SnSi$_{4}$ [No. 119] by LDA → lowest optical phonon at the zone centre (negative if imaginary) 63.19 cm⁻¹